DFT results

Task: estimate the r2SCAN+D3(BJ)-ATM result for Cs2KAc3Te6 in C2/m (remark: doubtful: it includes the strain energy of another functional's geometry).
Answer: mixing energy relative to CsAcTe2 and KAcTe2 in the R-3m structure 11.59 meV/atom